Task: estimate the r²SCAN+rVV10 result for VCs<sub>6</sub>As<sub>4</sub> [No. 186].
Answer: per-atom electron population of the occupied Cs(5p) states 5.9, centre of gravity of the occupied Cs 5p states with respect to the Fermi energy -9.59 eV, per-atom electron population of the occupied V(3d) states 3.8, centre of gravity of the occupied V 3d states with respect to the Fermi energy -1.45 eV, per-atom electron population of the occupied As(4s) states 1.8 and centre of gravity of the occupied As 4s states with respect to the Fermi energy -9.40 eV

Task: estimate the DFT (r2SCAN) result for AuPtMg [No. 63].
Answer: per-atom electron population of the occupied Pt(5d) states 9.3, centre of gravity of the occupied Pt 5d states with respect to the Fermi energy -2.91 eV, per-atom electron population of the occupied Au(5d) states 9.8 and centre of gravity of the occupied Au 5d states with respect to the Fermi energy -4.80 eV

Task: estimate the r²SCAN+rVV10 result for EuCd2As2 [P-3m1].
Answer: per-atom electron population of the occupied Eu(5d) states 1.6, per-atom electron population of the occupied Eu(4f) states 6.9, centre of gravity of the occupied Eu 4f states with respect to the Fermi energy -0.39 eV, per-atom electron population of the occupied Cd(4d) states 10, centre of gravity of the occupied Cd 4d states with respect to the Fermi energy -9.87 eV and per-atom electron population of the occupied As(4s) states 1.6

Task: estimate the r²SCAN+U result for IrMnAgCl<sub>6</sub> [No. 163].
Answer: per-atom electron population of the occupied Cl(3p) states 5.5 and centre of gravity of the occupied Cl 3p states with respect to the top of the valence band -3.42 eV

Q: What does r²SCAN+rVV10 give for SnCuK<sub>2</sub>Cl<sub>5</sub> [No. 36]?
A: The per-atom electron population of the occupied K(3p) states is 6.0, the centre of gravity of the occupied K 3p states with respect to the top of the valence band is -13.65 eV, the per-atom electron population of the occupied Cu(3d) states is 9.8, the centre of gravity of the occupied Cu 3d states with respect to the top of the valence band is -0.96 eV, the per-atom electron population of the occupied Sn(5s) states is 1.9 and the centre of gravity of the occupied Sn 5s states with respect to the top of the valence band is -5.82 eV.

Task: estimate the DFT (r2SCAN) result for EuNiAl9 [P63/mmc].
Answer: per-atom electron population of the occupied Al(3p) states 2.1 and centre of gravity of the occupied Al 3p states with respect to the Fermi energy -3.95 eV

Q: What does DFT (r2SCAN) give for AgCuS (silver copper sulfide) [No. 63]?
A: The per-atom electron population of the occupied Ag(4d) states is 9.8, the centre of gravity of the occupied Ag 4d states with respect to the top of the valence band is -4.85 eV, the per-atom electron population of the occupied Cu(3d) states is 9.7, the centre of gravity of the occupied Cu 3d states with respect to the top of the valence band is -2.84 eV, the per-atom electron population of the occupied S(3p) states is 4.9 and the centre of gravity of the occupied S 3p states with respect to the top of the valence band is -4.89 eV.

Task: estimate the r²SCAN+U result for NiSbO<sub>2</sub> [No. 166].
Answer: per-atom electron population of the occupied O(2p) states 5.1 and centre of gravity of the occupied O 2p states with respect to the Fermi energy -3.78 eV

Task: estimate the r²SCAN+rVV10 result for C10H8BrN [P21/c].
Answer: per-atom electron population of the occupied Br(4p) states 5.0 and centre of gravity of the occupied Br 4p states with respect to the top of the valence band -3.50 eV

Task: estimate the r²SCAN+rVV10 result for C<sub>10</sub>H<sub>16</sub>MnO<sub>9</sub>S [No. 4].
Answer: per-atom electron population of the occupied O(2p) states 4.8, centre of gravity of the occupied O 2p states with respect to the top of the valence band -5.32 eV, per-atom electron population of the occupied S(3p) states 3.9 and centre of gravity of the occupied S 3p states with respect to the top of the valence band -3.45 eV

Q: What does DFT (r2SCAN) give for AgNi<sub>2</sub>Y<sub>2</sub> [No. 65]?
A: The per-atom electron population of the occupied Y(4d) states is 2.2, the centre of gravity of the occupied Y 4d states with respect to the Fermi energy is -2.21 eV, the per-atom electron population of the occupied Ni(3d) states is 8.9, the centre of gravity of the occupied Ni 3d states with respect to the Fermi energy is -1.88 eV, the per-atom electron population of the occupied Ag(4d) states is 9.8 and the centre of gravity of the occupied Ag 4d states with respect to the Fermi energy is -5.08 eV.

Q: What does r²SCAN+rVV10 give for C<sub>26</sub>H<sub>48</sub>Cl<sub>2</sub>P<sub>2</sub>Pd [No. 1]?
A: The per-atom electron population of the occupied Pd(4d) states is 9.0, the centre of gravity of the occupied Pd 4d states with respect to the top of the valence band is -1.65 eV, the per-atom electron population of the occupied C(2p) states is 3.3, the per-atom electron population of the occupied P(3p) states is 2.8, the per-atom electron population of the occupied H(1s) states is 0.7 and the centre of gravity of the occupied H 1s states with respect to the top of the valence band is -4.80 eV.